NbRuP (space group Pnma)
functional: WC
remark: doubtful: it includes the strain energy of another functional's geometry
E_f: -0.91 eV per atom